Calculated properties

rhombohedral Na6Cd2O2(O2)3(0001) slab (R3m) | r2SCAN+rVV10 (remark: may be polar) | surface energy γ 0.75 J/m2
trigonal ZnSnO (P3m1) | r2SCAN+rVV10 | magnetic moment per atom 0.00 μ_B/atom
triclinic In3SbS4 (P1), no spin | r2SCAN+rVV10 | V/N 22.8 A^3/atom
tetragonal Nb2Fe(103) slab (I4/mmm) | r²SCAN | surface energy γ 2.31 J/m2
orthorhombic Ca2ZrS4(201) slab (Cmmm) | r2SCAN+rVV10 | surface energy γ 0.55 J/m2
tetragonal TiRh4Al3(112) slab (P4/mmm) | r²SCAN | vacuum work function 4.79 eV
monoclinic MgMoO3 (Cc) | r2SCAN+U | magnetic moment per atom 0.00 μ_B/atom
Si2Sb2Te (P3m1) | r2SCAN+rVV10 | computed VBM–CBM gap 0.00 eV
Au10Se15S7O21 (P1), no spin | r2SCAN+rVV10 | E_f -0.67 eV/atom
Hf2C (P42/mnm) | r²SCAN | V/N 16.3 A^3/atom
tetragonal YFe4Al8 (I4/mmm) | r²SCAN | E_f -0.38 eV/atom
tetragonal MgCu2Ag (P4mm) | r²SCAN | E_f -0.08 eV/atom
MnCuAs (P4/nmm) | r²SCAN | V/N 16.5 A^3/atom
cubic Hg2Os2O7 (Fd-3m) | r²SCAN | largest local moment 1.00 μB | saturation magnetic polarisation Js 0.00 T | lowest energy among non-FM spin configurations, referenced to FM -150 meV per magnetic atom
monoclinic Zr3Mo2Co2Si2 (P21/m) | r²SCAN | mass per unit volume 7.51 g cm⁻³ | ΔE vs. competing phases 161 meV/atom | cohesive energy of the solid 5.67 eV/atom | total DOS at the Fermi energy 0.70 per eV per atom
Mo3Fe3CH2 (Fd-3m), double counting: fixed, bands: r2scan, kelvin: 300 | r2SCAN+DMFT at 300 K with a fixed double counting | proportion of states on the magnetic ions at the poorer edge of the DMFT band gap, defined as 0 if the gap is absent or set by a broad band 0.00 %